First-principles data

Calculations on Hf(Al)–Si(Al) in θ-Al2O3 (C2/m) (charge -1, spin 1/2, on the Al site with 4 O at a mean 1.77 Å and the Al site with 6 O at a mean 1.93 Å, about Cs symmetry) with HSE06 hybrid DFT yield a summed spin population Σρ(Al) of 0.36 electrons, a summed spin population Σρ(Hf) of 0.31 electrons, a summed spin population Σρ(O) of 0.33 electrons and a summed spin population Σρ(Si) of 0.01 electrons.
Calculations on C(N)–C(N) in wurtzite AlN (P6_3mc) (charge -1, spin 1/2, about Cs symmetry) with PBEsol on HSE06 geometries yield a summed spin population Σρ(Al) of 0.16 electrons, a summed spin population Σρ(C) of 0.69 electrons and a summed spin population Σρ(N) of 0.15 electrons.